First-principles data

According to optPBE-vdW, orthorhombic Mn₂Co₃Al (Cmmm, #65) has a DOS within ~0.2 eV of E_F of 0.434 states/eV per atom, a spin polarization around the Fermi energy of 88.63 % and a highest spin magnetic moment among all atomic sites of 2.654 μ_B.

According to HSE06, rhombohedral LaYAsSb (R3m, #160) has a mean atomic volume of 29.5 Å³/atom.

At the rev-vdW-DF2 level, rhombohedral YAuSTe (R-3m, #166) shows an enthalpy of formation of -1.15 eV per atom.

At the HISS level, triclinic C₆H₆N₄O₂ (P-1, #2) ((001) biaxial strain, ε = +3%) shows a calculated minimum direct energy gap of 4.789 eV.